{"compound": "HfO2 with the monoclinic P21/c structure, Ba acceptors on 3.12% of the cation sublattice, O-site vacancies (1.56%) providing charge compensation", "system": "in-plane lattice fixed to the polar phase's (001) plane at +3% biaxial strain, most stable orientation of this phase, one Hf31BaO63 special quasirandom structure", "method": "r2SCAN+rVV10", "mean BEC of Ba [e]": 2.89, "mean BEC of Hf [e]": 5.11, "mean BEC of O [e]": -2.56}